| Compound | Case | Functional | Remark | Ta 4f7/2 core-level shift with respect to the substrate line [eV] |
|---|---|---|---|---|
| clean cubic TaN(100) in a distorted geometry | surface Ta atom (bonded to 5 N, and to Si of the adsorbate; 0.5 Å below the adsorbate-free surface's top heavy atom) beside intact adsorbed SiHCl3, coverage 0.65 per nm² | PBEsol ΔSCF on r²SCAN+rVV10 geometries | its lab check passed, but had no case like this; the thin slab distorts; the surface is metastable, as it has a lower form; partly dissociated, with a bond stretched by over 18%; the slab is probably too thin, so it may be 0.4 eV off; at best metastable, as a reacted form is lower | -0.34 |